Calculated properties

| compound | space group | case | functional | remark | result |
|---|---|---|---|---|---|
| Nb2Mo3S7Se3 | Cm, no. 8 | neutral sulfur-on-molybdenum antisite (next to 4 S and 2 Se), 45-atom simulation cell | GFN1-xTB (tight binding) | doubtful: it relaxed to a cell whose proportions differ from the given one's by over 8% | density of states N(E) averaged over approximately E_F ± 0.4 eV 0.510 states/eV per atom |
| IrSn4 (1 0 0) | P4/nbm, no. 125 | t_film = 9.5 Å | r2SCAN meta-GGA | - | electron work function 4.33 eV |